r²SCAN predicts that orthorhombic TiTa₆W₅ (space group Immm, No. 71) has a density of states within about 0.4 eV of the Fermi level of 0.855 states/eV per atom.

HSE12s predicts that orthorhombic SrNi₂Si (space group Pmmn, No. 59) has a density of states within about 0.2 eV of the Fermi level of 0.268 states/eV per atom.